Relaxed structures from a DFT study of the aqueous cleavage of the Ga-O bond of Ga(OH)F(H2O)-OGa(OH)2(H2O) (a cluster model of Ga2O3) by H3PO4; 3 further explicit waters

They can include metastable forms and fragments. Learned potentials proposed many of the starting structures.

An intermediate (1 F, 2 Ga, 16 H, 13 O and 1 P atoms, singlet), relaxed in B3LYP-D4 in a continuum of water:
33
pbc="F F F"
O -0.107 4.345 0.047
Ga -0.323 2.536 0.22
O -0.271 1.85 1.956
O -1.843 1.966 -0.722
O 1.027 1.532 -0.658
Ga 0.851 -0.348 -1.262
O 0.565 -2.22 -1.966
O 2.355 -0.933 -0.006
F 2.082 -0.076 -2.635
O -2.792 -0.362 0.006
P -1.648 -1.062 0.855
O -1.641 -0.356 2.277
O -0.301 -0.733 0.226
O -1.978 -2.509 1.013
O 2.024 0.359 2.268
O -0.142 -4.037 -0.235
O -0.72 0.269 -2.45
H 0.538 4.693 0.681
H 1.202 0.907 2.19
H -2.54 0.577 -0.267
H -2.47 2.675 -0.929
H 1.293 -2.549 -2.516
H 2.263 -0.463 0.884
H 3.238 -0.714 -0.346
H 1.558 2.054 -1.278
H -1.151 0.53 2.244
H 0.341 -2.942 -1.289
H -0.419 2.53 2.632
H 1.858 -0.241 3.011
H 0.563 -4.246 0.397
H -0.824 -3.536 0.287
H -1.256 0.954 -1.959
H -1.335 -0.449 -2.675

The products' complex (1 F, 2 Ga, 16 H, 13 O and 1 P atoms, singlet), relaxed in B3LYP-D4 in a continuum of water:
33
pbc="F F F"
O 0.195 4.891 1.145
Ga -0.202 3.206 0.518
O -0.834 2.007 1.813
O -1.6 3.104 -0.716
O 1.395 2.552 -0.227
Ga 0.94 -0.682 -1.524
O 1.039 -2.555 -1.348
O 1.904 0.156 -0.147
F 1.679 -0.205 -3.09
O -2.914 0.944 -0.753
P -2.007 -0.314 -0.527
O -1.451 -0.243 0.945
O -0.813 -0.139 -1.512
O -2.766 -1.581 -0.735
O 0.979 -1.092 2.008
O -1.263 -3.639 -1.596
O 1.978 -3.368 0.896
H -0.585 5.326 1.52
H -0.223 1.905 2.559
H -2.392 1.847 -0.759
H -1.35 3.393 -1.606
H 1.455 -2.901 -0.476
H 1.667 -0.222 0.749
H 1.709 1.229 -0.135
H 2.162 3.116 -0.047
H -1.192 0.721 1.31
H 0.128 -3.023 -1.47
H 0.042 -0.968 1.738
H 1.046 -0.766 2.919
H -1.88 -2.91 -1.313
H -1.481 -3.822 -2.523
H 2.948 -3.363 0.93
H 1.688 -2.606 1.455

The products' complex (1 F, 2 Ga, 16 H, 13 O and 1 P atoms, singlet), relaxed in B3LYP-D4 in a continuum of water:
33
pbc="F F F"
O 2.475 -2.086 0.067
Ga 2.092 -1.316 1.734
O 3.09 -2.047 3.103
O 2.394 0.518 1.649
O 0.24 -1.472 2.073
Ga -0.96 1.571 0.022
O 0.806 2.248 0.685
O -0.685 2.528 -1.744
F -1.848 3.054 0.696
O -1.096 -2.173 -0.038
P -0.534 -1.31 -1.24
O -1.6 -1.194 -2.289
O 0.739 -2.045 -1.795
O -0.047 0.035 -0.677
O -1.256 1.034 -3.811
O -2.78 0.872 -0.749
O -1.334 0.581 1.757
H -0.506 0.917 -4.414
H 3.07 -3.015 3.081
H -1.215 3.339 -1.812
H -0.888 1.979 -2.572
H 0.717 2.948 1.351
H 3.301 0.733 1.386
H 2.884 -2.96 0.159
H -0.593 -2.008 0.828
H 1.484 -2.099 -1.074
H -1.345 1.159 2.537
H -1.373 0.159 -3.362
H 1.443 1.535 1.077
H -3.386 0.534 -0.069
H -2.651 0.137 -1.393
H 0.057 -1.978 2.879
H -0.695 -0.179 1.954

The reactants' complex (1 F, 2 Ga, 16 H, 13 O and 1 P atoms, singlet), relaxed in B3LYP-D4 in a continuum of water:
33
pbc="F F F"
O -0.805 0.071 -1.572
Ga 0.351 -1.358 -0.988
O -0.633 -2.896 -0.86
O 1.887 -1.311 -1.981
O 0.811 -0.862 0.787
Ga 1.889 0.6 1.349
O 3.52 0.716 0.586
O 0.777 2.131 1.026
F 1.948 0.466 3.148
O -1.593 -0.731 2.058
P -2.37 0.569 1.541
O -2.715 0.427 0.085
O -3.778 0.562 2.309
O -1.55 1.754 1.971
O 2.932 1.125 -2.139
O -2.444 -2.958 1.095
O 0.613 2.308 -1.604
H -1.591 0.228 -0.929
H -0.922 -3.233 -1.722
H 0.687 2.32 0.044
H 1.813 -1.821 -2.802
H 3.445 0.914 -0.373
H -0.176 2.004 1.4
H -3.711 0.712 3.267
H -1.987 -1.62 1.74
H -0.326 0.949 -1.657
H 0.372 3.1 -2.108
H 2.588 0.19 -2.204
H 3.52 1.262 -2.896
H -1.792 -3.019 0.342
H -2.262 -3.722 1.663
H -0.008 -0.887 1.349
H 1.509 2.009 -1.924

The reactants' complex (1 F, 2 Ga, 16 H, 13 O and 1 P atoms, singlet), relaxed in B3LYP-D4 in a continuum of water:
33
pbc="F F F"
O -2.792 -0.668 -1.386
Ga -1.814 -0.502 0.185
O -2.713 0.097 1.671
O -0.767 -2.002 0.565
O -0.444 0.683 -0.412
Ga 0.748 0.285 -1.93
O 2.25 1.244 -0.947
O -1.097 1.163 3.523
F 1.857 0.053 -3.394
O 2.727 -0.449 0.936
P 1.949 -0.276 2.233
O 0.955 0.953 1.94
O 0.996 -1.531 2.471
O 2.741 -0.064 3.48
O 1.287 -1.483 -1.068
O -0.763 -0.584 -2.95
O 0.189 2.119 -2.703
H -3.356 -1.456 -1.409
H -3.464 0.663 1.437
H -1.638 -0.686 -2.43
H 0.016 2.13 -3.66
H 3.024 1.378 -1.518
H -1.766 0.815 2.87
H 0.33 -1.725 1.741
H -1.365 2.074 3.713
H 0.215 1.078 2.621
H 0.097 0.926 0.379
H 1.926 -1.26 -0.332
H 0.513 -1.87 -0.572
H -0.536 -1.459 -3.304
H 2.558 0.686 -0.158
H -0.603 2.495 -2.281
H -1.26 -2.827 0.688

The reactants' complex (1 F, 2 Ga, 16 H, 13 O and 1 P atoms, singlet), relaxed in B3LYP-D4 in a continuum of water:
33
pbc="F F F"
O -1.502 -2.316 -0.71
Ga -1.727 -0.896 0.476
O -3.269 0.033 0.057
O -1.533 -1.384 2.254
O -0.341 0.32 0.058
Ga 0.874 0.378 -1.472
O 1.91 -1.199 -0.74
O 2.007 1.702 -0.379
F 2.07 0.567 -2.882
O 2.459 -1.163 1.77
P 1.793 -0.189 2.704
O 1.281 1.086 2.059
O 0.631 -0.867 3.535
O 2.877 0.15 3.833
O -2.793 1.516 -2.113
O -0.223 -0.986 -2.503
O -0.227 1.9 -2.221
H -0.957 -3.026 -0.338
H -4.045 -0.543 -0.021
H -0.879 -0.588 -3.099
H -0.005 2.106 -3.144
H 2.744 -1.35 -1.212
H 1.888 1.542 0.607
H -0.232 -1.054 3.012
H 2.957 1.63 -0.565
H 2.581 0.803 4.49
H 0.114 0.651 0.874
H -3.287 2.345 -2.019
H -3.021 0.974 -1.304
H -0.738 -1.609 -1.878
H 2.132 -1.168 0.256
H -1.235 1.769 -2.178
H -2.303 -1.136 2.789
